Li5Pt3Sb4 (P-43m, cubic) was studied in r²SCAN, where its volume equals 19.8 A^3/atom.

Within r²SCAN, NbRuP (Pnma) is found to have a volume of 14.1 A^3/atom.

Within r2SCAN+rVV10, WO2F (P4/mmm, tetragonal) (no spin) is found to have a volume of 14.3 A^3/atom.

Pd2AgH2 (P3m1, trigonal) was studied in r²SCAN, where its volume equals 11.0 A^3/atom.